Simulation summary

We ran DD-PBE0 on HSE06 geometries on Au_i in beta-Si3N4 (charge -2, spin 1/2, about Cs symmetry, nucleus: Si with 4 N at 1.69 to 1.75 Å, 3.17 Å from the atom with the most spin, mean of 2 alike) (remark: this charge is never the stable one) and found that its site spin magnetisation (Voronoi-cell integration) is 0.014 electrons.

We ran PBE0-D3(BJ)//ωB97X-D3(BJ) on CrO2Br⁺ formation from gas-phase CrO2Br2 (e⁻ + CrO2Br2 → CrO2Br⁺ + Br + 2e⁻) (remark: not checked against measurements; a ground state's spin is unsure) and found that its 0 K thermochemical limit for the reaction is 12.86 eV.

We ran scalar-relativistic r2SCAN on an isolated neutral Ru–Cs atom pair (lowest electronic state found, relative to the separate atoms) (remark: not checked against measurements) and found that its potential energy of interaction with the atoms 2.4 Å apart is -0.764 eV.

We ran r2SCAN + dilute-defect thermodynamics on Pd2Al3 in P-3m1 (0.2 at.% excess Pd) (remark: this method missed its lab check on diffusion in compounds; a lower path may exist) and found that its effective diffusion activation energy, Pd vacancy mechanism, c direction, 300 °C, including vacancy formation and migration is 4.11 eV, its Arrhenius activation energy of Dc for the Al antisite-vacancy pair at 300 °C, including defect formation and migration is 5.69 eV, its Arrhenius activation energy of Dc for the Pd antisite-vacancy pair at 300 °C, including defect formation and migration is 3.94 eV, its Q2V,eff (∥ c, 300 °C), E_f,2V + Em,2V is 4.57 eV and its Ea,eff for Pd_i-mediated diffusion along [001] at 300 °C (formation + migration) is 4.66 eV.

We ran r2SCAN+rVV10 on the reaction PhPO3H2 → C6H6O3P* + H* (by C-H scission; PhPO3H2 = phenylphosphonic acid) on clean W(110) (1.13 nm² cell) (remark: not checked against measurements) and found that its energy of the adsorbed products relative to the separated reactants is -4.58 eV.

We ran r2SCAN+rVV10 on AlMe2Cl adsorbed on α-cristobalite SiO2(101) with 4.9 NH2 per nm² (coverage 0.61 per nm², intact) (remark: not checked against measurements; the surface is metastable, as it has a lower form) and found that its binding energy relative to ½ (Me2AlCl)2 in the gas phase (negative = more stable than the free molecule) is -1.08 eV.

We ran r2SCAN+rVV10 on Cd single atom on freestanding graphene with a V6 hole (one C6 ring removed) edged by 6 substitutional N atoms (remark: not checked against measurements; the atom falls into the opening, which then holds it; a hop in from further out wasn't calculated; leaving the opening costs more) and found that its out-of-plane migration barrier through the layer from the landing site is 0.00 eV.

We ran r2SCAN + Landauer transport on Co at the (11-23)[1-100] symmetric tilt boundary in hexagonal close-packed Ru (substituting for Ru, 1.21 solute atoms per nm²) (remark: this method missed its lab check on pure metals' clean boundaries; what a magnetic solute adds depends strongly on the functional; the functionals differ on the solute's moment; may not be converged) and found that its AR_↑ is 1.30 fΩ m² and its spin-down RA product is 1.33 fΩ m².